Computed values

## Cs2PdAuO4 (space group Amm2), neutral Pd interstitial, relative to the pure elements, supercell of 32 atoms
r2SCAN meta-GGA results
defect formation energy: 0.33 eV